{"formula": "Ba16Al7TiGeSb7S40", "sg": "Cm", "xc": "HSEsol", "volume [Å³/atom]": 26}
{"formula": "Os₂SiS₃", "sg": "P1̄, #2", "xc": "HSE06", "calculated band gap [eV]": 0.4}
{"formula": "Mg₇Hg₈TcSe₈S₈", "sg": "R3m, #160", "xc": "r²SCAN", "density [g/cm³]": 5.49, "energy above competing phases [meV/atom]": 147, "cohesive energy [eV/atom]": 2.82}
{"formula": "KPtGaSe₄", "sg": "Pnma, #62", "xc": "r2SCAN+rVV10", "calculated least direct gap [eV]": 0.98}
{"formula": "ScFeP", "sg": "Pnma, #62", "xc": "r²SCAN", "density [g/cm³]": 5.05, "energy above competing phases [meV/atom]": 62, "cohesive energy [eV/atom]": 5.09, "states at Fermi level [per eV per atom]": 0.19}
{"formula": "BaSi3O7", "sg": "P21", "xc": "derived from the study of a defect (r2SCAN, against HSE06's band edges), and from the study of self-trapping (r2SCAN, with the carrier's self-interaction removed)", "cost of replacing a hole by a proton [eV]": -1.55}
{"formula": "Y6O6(CN2)2Te", "sg": "P-3m1", "xc": "r²SCAN", "electronic permittivity by r2SCAN": 4.53}
{"formula": "Sr4ScAlO6Cl2", "sg": "Pmma", "case": "(001) surface", "xc": "band alignment in G0W0 (on r2SCAN's bands)", "ionisation energy by G0W0 at the most stable face [eV]": 7.43, "electron affinity by G0W0 at the most stable face [eV]": 1.08}